Computed values

r2SCAN run on Sm9Ga4 (I4/m) finished: room-temperature resistivity = 223.1 uOhm cm
r2SCAN run on RbIrTaO₆ (P4₁22), (112) surface (remark: perhaps lowered by a distortion) finished: surface energy σ = 0.82 J/m^2